Simulation summary

optB86b-vdW gives tetragonal Ag2Au9Pd (space group P4/mmm) a density of states within about 0.4 eV of the Fermi level of 0.306 states/eV per atom.

r2SCAN+SOC predicts that a B dopant on a C site (B_C) (next to 3 Ta and 3 V) in rhombohedral C2NbTaV (space group R3m) (site fraction 1/14) has a density of states within about 0.4 eV of the Fermi level of 0.393 states/eV per atom.

GGA-PBEsol gives Mg3IrCu2 (space group P-3m1) a density of states within about 0.4 eV of the Fermi level of 0.339 states/eV per atom.

HSEsol predicts that a Zn dopant on a Sn site (Zn_Sn) (4-fold site) in orthorhombic GeLa2Pd4Sn3 (space group C222) (site fraction 1/9) has a density of states within about 0.4 eV of the Fermi level of 0.445 states/eV per atom.

r²SCAN predicts that an O dopant on a N site (O_N) (next to 1 Hf and 5 Ti) in tetragonal HfN4Ti2V (space group P4mm) (site fraction 1/16) has a density of states within about 0.4 eV of the Fermi level of 0.529 states/eV per atom.

HSE gives monoclinic AsGa4N2P (space group Cm) a density of states within about 0.4 eV of the Fermi level of 0.064 states/eV per atom.

GGA-PBEsol gives tetragonal CaGe2MgNi (space group I-4m2) a density of states within about 0.4 eV of the Fermi level of 0.488 states/eV per atom.

DFT-LDA predicts that a neutral S vacancy (site 6 of 8) in TaW2MoS8 (space group P1) (24-atom cell) (remark: doubtful: the average over energy may be far from the value at the Fermi level itself, and can even change the other way) has a density of states within about 0.4 eV of the Fermi level of 0.174 states/eV per atom.

HISS predicts that trigonal LaPtSn (space group P31m) has a density of states within about 0.4 eV of the Fermi level of 0.228 states/eV per atom.

AM05 predicts that a neutral Cr vacancy in V6CrGe (space group Pm-3) (32-atom cell) has a density of states within about 0.4 eV of the Fermi level of 1.036 states/eV per atom.

HSE predicts that Zr4NbC5 (space group I4/mmm) has a density of states within about 0.4 eV of the Fermi level of 0.167 states/eV per atom, a shear modulus (Hill average) of 200.1 GPa, a Young's modulus (Hill average) of 475.6 GPa, an elastic constant C11 of 513.4 GPa, an elastic constant C12 of 135.9 GPa and an elastic constant C13 of 110.5 GPa.

GGA-PBEsol gives Ag substituting for Cu in LaNi4Cu (space group F-43m) (1 in 4) a density of states within about 0.4 eV of the Fermi level of 1.020 states/eV per atom.

r2SCAN+rVV10+SOC predicts that a neutral Pt vacancy (Vac_Pt) in rhombohedral Hf2PtV3 (space group R-3m) (24-atom supercell) has a density of states within about 0.4 eV of the Fermi level of 0.979 states/eV per atom.

r²SCAN gives Ga4NAs3 (space group Amm2) a density of states within about 0.4 eV of the Fermi level of 0.113 states/eV per atom.

TM predicts that a neutral Sc-on-Al antisite (next to 8 Al and 4 Ti) in ScTiAl6 (space group P4/mmm) (32-atom cell) has a density of states within about 0.4 eV of the Fermi level of 0.444 states/eV per atom.

GGA-PBEsol predicts that a Mn dopant on a vanadium site (Mn_V) (site 1 of 3) in tetragonal MoRuV6 (space group P4/mmm) (site fraction 1/24) has a density of states within about 0.4 eV of the Fermi level of 0.888 states/eV per atom.

OFR2 predicts that a Si dopant on an In site (Si_In) in D019 InTi3 (space group P63/mmc) (site fraction 1/6) has a density of states within about 0.4 eV of the Fermi level of 1.097 states/eV per atom.

GGA-PBEsol predicts that rock-salt InN (space group Fm-3m) has a density of states within about 0.4 eV of the Fermi level of 0.106 states/eV per atom.

GFN1-xTB (tight binding) predicts that GeSi8C3 (space group Pmm2) has a density of states within about 0.4 eV of the Fermi level of 0.137 states/eV per atom.

r2SCAN+SOC predicts that Cd substituting for In (5-fold site) in Sr3In7Ga4 (space group P-1) (1 in 14) has a density of states within about 0.4 eV of the Fermi level of 0.339 states/eV per atom.

r²SCAN predicts that a neutral Ti-on-Sb antisite (Ti_Sb) (next to 6 Ti) in trigonal P2Sb2Ti3Zr (space group P3m1) (32-atom supercell) has a density of states within about 0.4 eV of the Fermi level of 0.581 states/eV per atom.

vdW-DF3-opt1 gives tetragonal AlCuSc2 (space group P4/mmm) a density of states within about 0.4 eV of the Fermi level of 0.746 states/eV per atom.

r²SCAN gives orthorhombic Ag3Al4Co4CuNi4 (space group Immm) a density of states within about 0.4 eV of the Fermi level of 0.628 states/eV per atom, a spin polarisation near the Fermi level of -45.24 % and a largest spin moment on one atom of 1.360 μB.

HSE predicts that a neutral Sc vacancy (15-fold site) in Sc5Sn3 (space group P63/mcm) (32-atom cell) has a density of states within about 0.4 eV of the Fermi level of 0.560 states/eV per atom.

HSE gives Hg substituting for Au in Au2Ag7Sn3 (space group Amm2) (1 in 6) (remark: doubtful) a density of states within about 0.4 eV of the Fermi level of 0.283 states/eV per atom.

HISS gives tetragonal Al3CoRu2 (space group P4/mmm) a density of states within about 0.4 eV of the Fermi level of 0.355 states/eV per atom.

SG4 predicts that Ga substituting for Al in MgY2Al (space group P4/mmm) (1 in 8) has a density of states within about 0.4 eV of the Fermi level of 0.732 states/eV per atom.

GGA-PBEsol gives Zn substituting for Al in Pd2Al (space group Pnma) (1 in 8) a density of states within about 0.4 eV of the Fermi level of 0.356 states/eV per atom.

HSE predicts that a Ru dopant on a Co site (Ru_Co) in rhombohedral BiCoLa3 (space group R-3m) (site fraction 1/7) has a density of states within about 0.4 eV of the Fermi level of 0.702 states/eV per atom.

r²SCAN gives the neutral H interstitial (H_i) in rhombohedral Ta3W (space group R-3m) (32-atom supercell) a density of states within about 0.4 eV of the Fermi level of 0.983 states/eV per atom.

r²SCAN predicts that an Ag dopant on a Ni site (Ag_Ni) in rhombohedral Al4MnNi2 (space group R-3m) (site fraction 1/8) has a density of states within about 0.4 eV of the Fermi level of 0.383 states/eV per atom, a spin polarisation near the Fermi level of -22.12 %, a net spin moment of the cell of 8.686 μB and a largest spin moment on one atom of 3.113 μB.

EV93 predicts that a neutral Sb vacancy (V_Sb) (7-fold site) in trigonal CaCu6Sb4 (space group P3) (33-atom supercell) has a density of states within about 0.4 eV of the Fermi level of 0.327 states/eV per atom.